DFT results

## BePbCd₂S₄ (I4̄2m, #121)
HSE06 hybrid DFT results
max. Γ phonon freq. (computed cell): 482.7 cm^-1

## MgWS₄ (C2/c, #15)
evGW0@r2SCAN results
theoretical smallest direct gap: 1.820 eV

## SrAgIn (Imm2, #44), (001)-plane biaxial strain: -2.25%
r2SCAN meta-GGA results
DOS near EF (about ±0.2 eV): 0.587 states/eV per atom
energy difference ΔE with respect to the unstrained lattice: 6.342 meV/atom
average in-plane stress (tensile positive): -1.527 GPa

## CsK₂OCl (P4/mbm, #127)
SevenNet-l3i5 (machine-learned potential) results
lowest zone-centre optic mode frequency (negative when imaginary): 24.06 cm^-1